Computed values

Task: estimate the r2SCAN+U result for MgNiTi2O6 (magnesium nickel titanium oxide) (space group R3, no. 146).
Answer: bulk over shear modulus 2.02, longitudinal sound speed 8.39 km/s, transverse sound speed 4.58 km/s, mean sound speed 5.11 km/s, Debye temperature 701 K and minimum lattice thermal conductivity 2.1 W/(m K)

Q: What does r2SCAN meta-GGA give for Y2Zn3Ga intermetallic (space group Pmm2, no. 25) (remark: metallic, and in good metals electrons carry most of the heat)?
A: The bulk over shear modulus is 1.42, the longitudinal sound speed is 4.96 km/s, the transverse sound speed is 2.99 km/s, the mean sound speed is 3.30 km/s, the Debye temperature is 362 K and the minimum lattice thermal conductivity is 0.82 W/(m K).

Q: What does r2SCAN+U give for Cr2O3 (space group Ia-3)?
A: The bulk over shear modulus is 1.89, the longitudinal sound speed is 8.62 km/s, the transverse sound speed is 4.80 km/s, the mean sound speed is 5.34 km/s, the Debye temperature is 738 K and the minimum lattice thermal conductivity is 2.2 W/(m K).
In experiments on Cr2O3 (R-3c), the Debye temperature is 600 K (calorimetric). In experiments on Cr2O3 (α-Al2O3 type (trigonal), R-3c), the transverse speed of sound is 4.851 km/s (single crystal, 293 K, Hill average, ultrasonic pulse). In experiments on Cr2O3 (α-corundum structure, R-3c), the longitudinal speed of sound is 8.8 km/s (polycrystal).

Task: estimate the r2SCAN meta-GGA result for Zr2Pt9Al intermetallic (space group P4/mmm, no. 123) (remark: metallic, and in good metals electrons carry most of the heat).
Answer: bulk over shear modulus 2.45, longitudinal sound speed 4.66 km/s, transverse sound speed 2.39 km/s, mean sound speed 2.68 km/s, Debye temperature 318 K and minimum lattice thermal conductivity 0.84 W/(m K)

Task: estimate the r2SCAN meta-GGA result for Zr2CoH5 (zirconium cobalt hydride) (space group P4/ncc, no. 130) (remark: metallic, and in good metals electrons carry most of the heat).
Answer: bulk over shear modulus 1.88, longitudinal sound speed 6.35 km/s, transverse sound speed 3.54 km/s, mean sound speed 3.95 km/s, Debye temperature 578 K and minimum lattice thermal conductivity 1.8 W/(m K)

Task: estimate the r2SCAN meta-GGA result for BaSeO4 (space group I41/a, no. 88).
Answer: bulk over shear modulus 2.78, longitudinal sound speed 4.48 km/s, transverse sound speed 2.21 km/s, mean sound speed 2.48 km/s, Debye temperature 294 K and minimum lattice thermal conductivity 0.78 W/(m K)

Q: What does r2SCAN meta-GGA give for Nb5PdAu4 (space group P4/mmm) (remark: metallic, and in good metals electrons carry most of the heat)?
A: The bulk over shear modulus is 2.70, the longitudinal sound speed is 4.69 km/s, the transverse sound speed is 2.34 km/s, the mean sound speed is 2.62 km/s, the Debye temperature is 303 K and the minimum lattice thermal conductivity is 0.78 W/(m K).

Task: estimate the r2SCAN meta-GGA result for Y4Zn (space group C2/m) (remark: metallic, and in good metals electrons carry most of the heat).
Answer: bulk over shear modulus 1.84, longitudinal sound speed 4.02 km/s, transverse sound speed 2.26 km/s, mean sound speed 2.51 km/s, Debye temperature 243 K and minimum lattice thermal conductivity 0.50 W/(m K)